Calculated properties

formula & case & functional & shortest bond from adsorbate Si to surface Ru [Å] \\
\hline
SiH3N(CH3)2/Ru(0001) (clean surface) & coverage 0.99 per nm², reacted: split into SiC2H6N (on Ru) and 3 × H (on Ru), 3 Si-H bonds opened & rev-vdW-DF2 & 2.34 \\